DFT results

CsV2I6 in P-31m by DFT-r2SCAN (remark: the magnetic order is undecided) => magnetic moment 0.56 μ_B/atom
MgHgCd2Se4 in I-42m by HSEsol => formation enthalpy -0.79 eV atom⁻¹
Na2HfWO6 in R-3, (10-14) surface by DFT-r2SCAN (remark: perhaps lowered by a distortion) => surface energy σ 1.20 J m-2
silver titanium fluoride AgTiF$_{6}$ in P-1, temperature: 300 by Boltzmann equation in PET-OMat, on a structure that the potential relaxed and DFT didn't => MLIP-BTE average phonon linewidth normalized by frequency at 300 K 8.51 %
sodium barium oxide NaBa$_{3}$O in P6$_{3}$/mmc by DFT-r2SCAN => formation enthalpy -1.05 eV atom⁻¹
Gd3CuO6 in P-1 by r2SCAN+U => density ρ 7.84 g/cm3, E$_{hull}$ (compound itself excluded from the hull) 27 meV per atom
Mg-Tc compound MgTc in Pm-3m by r2SCAN+rVV10 => highest magnetic moment on any atom 1.93 Bohr magnetons, saturation magnetization 0.76 T, magnitude of the spin polarization at the Fermi level 38 %, energy advantage of parallel spin alignment over the best alternative arrangement 116 meV per magnetic atom
Ag$_{2}$BeSiS$_{4}$ in I-4 by r2SCAN, from the elastic constants => polycrystalline longitudinal sound velocity 5.05 km/s, shear-wave speed in the polycrystal 2.38 km/s, elastic Debye temperature 296 K